Simulation summary

| Compound | Space group | System | Theory | Remark | Result |
|---|---|---|---|---|---|
| tetragonal BeZnGe<sub>2</sub>As<sub>4</sub> | I-4 | vacant As site (Va<sub>As</sub>) | r2SCAN with HSE06 band edges | further charges may be stable | unpaired electrons (charge 0) 1; unpaired electrons (charge -1) 0.00 |
| scheelite-type KReO<sub>4</sub> (101) surface | - | O-terminated, with O, Re and O beneath | r2SCAN | - | surface energy 0.30 J/m² |
| trigonal V<sub>6</sub>C<sub>5</sub> | - | zinc dissolved at low concentration | r2SCAN | it replaces V | heat of solution at saturation 2.45 eV; change of volume 1.8 Å³ per solute atom |
| hexagonal BaGa(BO<sub>3</sub>)F<sub>2</sub> | P6<sub>3</sub>/m | vacant B site (Va<sub>B</sub>), in the growth regime where the defect forms most readily | r2SCAN with HSE06 band edges | further charges may be stable | formation energy with Fermi level at valence band top (charge -3) 16.41 eV |
| sapphire (Al<sub>2</sub>O<sub>3</sub>) | - | Zr-Hf pair (Zr<sub>Al</sub>–Hf<sub>Al</sub>) | HSE06 | some electrons of Hf_Al–Zr_Al(-3) may be the host's own; shallow levels aren't counted | lowest stable charge -3 e |
| rhombohedral CaGe(BO<sub>3</sub>)<sub>2</sub> | R-3 | F-on-O substitution (F<sub>O</sub>) | r2SCAN with HSE06 band edges | - | transition level above valence band (+1/-1) 4.82 eV; transition level below conduction band (+1/-1) 1.88 eV |
| sinoite (Si<sub>2</sub>N<sub>2</sub>O) | - | H-F pair (H<sub>i</sub>–F<sub>O</sub>) | PBE0 | the host may rearrange around F_O–H_i(0) | transition level above valence band (+2/0) 2.32 eV; transition level above valence band (0/-2) 5.62 eV |
| Cu3PSe3S | Cm | interstitial Cu | r2SCAN with HSE06 band edges | - | transition level above valence band (+1/0) 0.91 eV; transition level below conduction band (+1/0) 0.22 eV |
| orthorhombic KAuS<sub>5</sub> | Ibam | As-on-S substitution (As<sub>S</sub>), Wyck. 16k, x/a = 0.21, y/b = 0.18, z/c = 0.11 | r2SCAN with HSE06 band edges | - | transition level above valence band (+1/0) 0.78 eV; transition level below conduction band (+1/0) 1.84 eV; transition level above valence band (0/-1) 1.64 eV; transition level below conduction band (0/-1) 0.97 eV |
| B20 RuGe | P213 | (111) surface, ending in Ru over 3 Ge | r2SCAN | - | work function 4.56 eV |
| orthorhombic BaCaGa<sub>4</sub>O<sub>8</sub> (110) surface | Imm2 | terminated by a half layer of Ba, with GaO beneath | r2SCAN | - | outer atoms move out from slab middle (Ba) -0.17 Å |
| monoclinic Li<sub>3</sub>SbO<sub>4</sub> | P2/c | antisite Li on the Sb sublattice (Li<sub>Sb</sub>) | r2SCAN with HSE06 band edges | - | unpaired electrons (charge +1) 1; unpaired electrons (charge 0) 0.00; unpaired electrons (charge -1) 1; unpaired electrons (charge -2) 0.00; unpaired electrons (charge -3) 1; unpaired electrons (charge -4) 0.00 |
| Y4N2S3 | Pnnm | interstitial Y, in the growth that favours it most | r2SCAN with HSE06 band edges | further charges may be stable | formation energy with Fermi level in mid gap 1.87 eV |
| ZrMnRh2 | P4/mmm | (001) surface, ending in 2 Rh over ZrMn | r2SCAN | - | work function 4.41 eV |
| Sc<sub>0.5</sub>Hf<sub>0.5</sub>N | Fm-3m | random mixed crystal | r2SCAN | Its Hf was calculated without spin, though such an ion may have a moment. In our three tests the state with spin was the lower, so these values may be a wrong state's | mean nearest neighbour distances (Sc–N) 2.26 Å; mean nearest neighbour distances (Hf–N) 2.25 Å |
| Zr0.875Ce0.125O2 | P21/c | random alloy | HSE06 | - | computed band gap 3.83 eV |